Simulation summary

Formula	Case	Method	Remark	Bond dissociation energy (BDE) at 0 K [eV]
gas-phase dissociation ZnEt(OSiMe3) → ZnEt + OSiMe3	-	PBE0-D3(BJ)//ωB97X-D3(BJ)	not checked against measurements	4.35
the gas-phase dissociation Si(CH2Ph)Cl3 → SiCl3 + CH2Ph	-	ωB97M-V//ωB97X-D3(BJ)	not checked against measurements	3.54
gas-phase RhCl3 fragmenting into RhCl2 and atomic chlorine	-	ωB97M-V//ωB97X-D3(BJ)	not checked against measurements; a ground state's spin is unsure	1.94
gas-phase dissociation 4-NCC6H4NH2 → C6H6N (SMILES Nc1cc[c]cc1) + CN	parent molecule: 4-aminobenzonitrile	CCSD(T)//ωB97X-D3(BJ)	not checked against measurements	5.86
unimolecular gas-phase decomposition of Zn(SiH3) to Zn + SiH3	-	CCSD(T)//ωB97X-D3(BJ)	not checked against measurements	0.57
gas-phase dissociation PH(NHMe)2 → PH(NHMe) + NHMe	-	PBE0-D3(BJ)//ωB97X-D3(BJ)	not checked against measurements	3.00
gas-phase ReO2Br fragmenting into ReO2 and atomic bromine	-	PBE0-D3(BJ)//ωB97X-D3(BJ)	not checked against measurements	4.07
gas-phase SiFBr2I fragmenting into SiFBr2 and atomic iodine	-	ωB97M-V//ωB97X-D3(BJ)	not checked against measurements	3.08
gas-phase dissociation SnMeI2 → SnI2 + CH3	-	r²SCAN-D4//ωB97X-D3(BJ)	not checked against measurements	1.03
the gas-phase dissociation AlCl2(dmae) → AlCl2 + dmae	dmae: 2-dimethylaminoethoxo	ωB97M-V//ωB97X-D3(BJ)	not checked against measurements	6.20
gas-phase atomization of GaBr to Ga + Br	-	ωB97M-V//ωB97X-D3(BJ)	not checked against measurements	4.08
gas-phase dissociation CrCp → Cr + Cp	-	CCSD(T)//ωB97X-D3(BJ)	not checked against measurements	2.63
gas-phase RuO2(OH) fragmenting into RuO(OH) and atomic oxygen	-	CCSD(T)//ωB97X-D3(BJ)	not checked against measurements; some of this molecule's thresholds have a large triples correction; a ground state's spin is unsure	4.86
gas-phase TiCl2Br fragmenting into TiCl2 and atomic bromine	-	CCSD(T)//ωB97X-D3(BJ)	not checked against measurements	3.88
gas-phase C2F5CH2OH fragmenting into CF3CF2CHOH and atomic hydrogen	parent molecule: 2,2,3,3,3-pentafluoro-1-propanol	PBE0-D3(BJ)//ωB97X-D3(BJ)	not checked against measurements	3.83
gas-phase ReO2F2 fragmenting into ReOF2 and atomic oxygen	-	r²SCAN-D4//ωB97X-D3(BJ)	not checked against measurements	6.07